Relaxed structures from a DFT study of Al substituting for Ni at the (101) twin boundary in MnP-type NiSi

They can include metastable forms and reference structures, such as a clean host or a free molecule. Learned potentials proposed many of the starting structures, and made any amorphous part.

A slab (112 Ni and 112 Si atoms), relaxed in r2SCAN with the first 40 atoms held:
224
Lattice="6.6893 7.5588 0 -6.6893 7.5588 0 0 0 38.27" pbc="T T F"
Ni -0.835 4.032 16.086
Ni -0.835 11.591 16.086
Ni 2.51 3.987 16.232
Si -2.513 5.596 16.167
Si 0.843 5.596 16.166
Si 4.176 5.596 16.167
Ni 2.51 11.546 16.232
Si 0.843 13.155 16.166
Ni -5.717 7.916 16.297
Ni -2.641 7.917 16.297
Ni 0.972 7.916 16.297
Ni 4.048 7.916 16.297
Ni -2.233 2.606 17.647
Ni 0.563 2.605 17.648
Ni -2.233 10.165 17.647
Ni 0.563 10.163 17.648
Si -0.835 8.24 17.679
Si 5.854 8.24 17.679
Si -4.179 8.942 17.774
Si 2.51 8.942 17.774
Si -4.178 5.164 18.203
Si 2.511 5.164 18.203
Si -0.835 4.461 18.295
Ni -2.232 6.383 18.331
Ni 0.562 6.382 18.329
Ni 4.457 6.383 18.331
Si -0.835 12.02 18.295
Ni 0.562 13.941 18.329
Ni -2.638 4.144 19.686
Ni 0.971 4.143 19.681
Ni -2.638 11.704 19.686
Ni 0.971 11.702 19.681
Si 0.845 1.825 19.814
Ni -4.18 7.777 19.752
Ni 2.509 7.777 19.752
Si -2.514 9.383 19.81
Si 0.845 9.383 19.814
Si 4.175 9.383 19.81
Ni -0.833 7.823 19.89
Ni 5.856 7.823 19.89
Si 2.181 5.699 6.31
Si -0.493 13.256 6.309
Ni 2.372 3.441 6.458
Ni -0.814 3.475 6.479
Si -4.137 5.696 6.514
Si -0.882 5.712 6.525
Ni -5.735 7.323 6.549
Ni 4.182 7.388 6.542
Ni -0.69 10.993 6.451
Ni 2.483 11.023 6.481
Ni -2.524 7.295 6.554
Ni 0.738 7.325 6.551
Ni 4.189 5.016 6.77
Si -0.811 1.256 7.054
Si -0.835 8.846 7.138
Si 2.492 8.811 7.072
Si -4.185 8.857 7.145
Si -2.503 10.628 7.819
Si 0.797 3.139 7.914
Si -2.508 3.156 7.855
Si 0.874 10.69 7.918
Si 0.831 6.269 8.538
Si 0.844 13.829 8.539
Si -2.509 6.286 8.554
Si 4.189 6.33 8.576
Ni -4.16 4.721 8.746
Ni -0.857 4.723 8.748
Ni 2.498 4.728 8.719
Ni -0.816 12.282 8.722
Ni 0.814 0.97 8.806
Ni -2.504 8.537 8.806
Ni 0.846 8.524 8.81
Ni 4.194 8.563 8.786
Ni 2.509 6.927 10.146
Ni -2.507 3.206 10.172
Ni 0.824 3.213 10.186
Ni -4.188 6.927 10.157
Ni -0.829 6.924 10.163
Ni 5.859 6.925 10.153
Ni -2.507 10.757 10.154
Ni 0.85 10.769 10.188
Si -0.84 1.621 10.337
Si -4.191 9.189 10.314
Si -0.828 9.182 10.33
Si 2.516 9.184 10.316
Si 2.521 4.716 10.949
Si -4.176 4.722 10.985
Si -0.838 4.717 10.99
Si -0.842 12.269 10.954
Si -5.857 6.636 11.71
Si -2.506 6.639 11.707
Si 0.84 6.638 11.707
Si 4.185 6.632 11.7
Si 0.838 2.177 12.293
Si -2.505 9.736 12.274
Si 0.837 9.734 12.292
Si 4.184 9.739 12.288
Ni -4.178 8.157 12.449
Ni 2.514 8.154 12.446
Ni 0.857 4.435 12.544
Ni -0.835 8.154 12.491
Ni 5.854 8.153 12.488
Ni -2.512 11.989 12.54
Ni 0.834 11.991 12.545
Ni -2.513 4.432 12.553
Ni -0.835 2.788 13.85
Ni -0.84 10.345 13.849
Ni -4.176 10.383 13.854
Ni 2.508 10.384 13.855
Ni -5.861 6.643 13.977
Ni -2.504 6.643 13.979
Ni 0.834 6.643 13.975
Ni 4.186 6.642 13.973
Si -0.832 5.077 14.109
Si -0.839 12.634 14.11
Si -4.183 5.075 14.17
Si 2.513 5.074 14.171
Si -4.18 8.182 14.675
Si 2.511 8.181 14.674
Si -0.835 8.145 14.8
Si 5.853 8.146 14.8
Si 0.836 2.522 15.405
Si -2.506 10.08 15.407
Si 0.834 10.081 15.405
Si 4.183 10.081 15.406
Si -2.506 6.312 20.572
Si 0.837 6.308 20.568
Si 4.186 6.308 20.573
Si 0.829 13.866 20.57
Si -0.834 4.373 21.174
Si -0.832 11.93 21.184
Si 2.51 4.407 21.303
Si 2.507 11.97 21.303
Si -4.185 8.866 21.806
Si 2.516 8.86 21.809
Si -0.843 1.307 21.867
Si -0.828 8.865 21.866
Ni -2.505 2.872 22.013
Ni 0.827 2.872 22.002
Ni -2.502 10.427 22.004
Ni 0.839 10.429 22.006
Ni -4.19 6.615 22.122
Ni -0.83 6.577 22.123
Ni 2.512 6.61 22.125
Ni -0.835 14.135 22.134
Ni -5.861 8.221 23.436
Ni -2.511 8.218 23.422
Ni 0.86 8.216 23.439
Ni 4.177 8.218 23.449
Ni -0.832 4.372 23.483
Ni 2.51 4.379 23.534
Ni -0.825 11.938 23.499
Ni 2.502 11.937 23.534
Si -2.507 5.947 23.651
Si 0.836 5.959 23.683
Si 4.187 5.956 23.685
Si 0.837 13.53 23.706
Si -2.514 2.863 24.285
Si 0.824 2.861 24.271
Si -2.497 10.42 24.266
Si 0.849 10.417 24.273
Si -0.83 0.938 25.022
Si -4.191 8.502 24.977
Si -0.825 8.501 24.976
Si 2.511 8.497 25.034
Si -0.844 5.397 25.619
Si -0.814 12.97 25.647
Si -4.2 5.401 25.664
Si 2.513 5.42 25.652
Ni -2.514 6.992 25.729
Ni -0.842 3.141 25.85
Ni 2.509 3.156 25.821
Ni 0.827 6.992 25.81
Ni 4.191 6.995 25.789
Ni -0.816 10.711 25.831
Ni -5.85 6.991 25.856
Ni 2.499 10.706 25.869
Ni -2.511 4.719 27.192
Ni 0.822 4.779 27.172
Ni 4.221 4.785 27.179
Ni -4.168 8.466 27.229
Ni -0.829 8.498 27.233
Ni -0.825 0.934 27.299
Ni 2.489 8.49 27.306
Ni 0.813 12.345 27.267
Si 0.85 2.498 27.4
Si -2.508 10.091 27.382
Si 4.17 10.049 27.485
Si 0.838 10.074 27.455
Si -2.474 6.916 27.928
Si 4.209 6.963 28.036
Si 0.784 6.985 28.132
Si -5.81 6.994 28.212
Si 2.477 5.087 28.727
Si -0.832 5.023 28.771
Si -4.172 5.057 28.79
Si -0.826 12.624 28.929
Si -4.082 9.524 29.262
Si -0.96 9.588 29.288
Si -0.808 2.009 29.394
Ni 0.915 3.498 29.443
Si 2.49 9.506 29.478
Ni 0.794 11.068 29.534
Ni -2.575 11.227 29.524
Ni -2.522 3.564 29.6
Ni 2.593 7.218 29.58
Ni -3.868 7.256 29.626
Ni -1.039 7.258 29.606
Ni 5.762 7.249 29.677
Si 4.202 5.84 30.655
Ni -4.465 5.141 30.979
Ni -0.438 5.056 30.952
Ni 2.102 5.109 31.002
Si -5.698 7.103 31.043
Si 0.768 6.992 31.102
Ni -0.105 9.102 31.208
Si -2.438 6.012 31.266
Ni -4.5 9.115 31.332
Si 4.283 9.538 31.35
Si -2.32 8.424 31.383
Ni -0.27 1.401 31.472
Ni 2.278 8.655 31.588
Si 1.504 10.714 31.703
Si 0.823 3.325 31.773
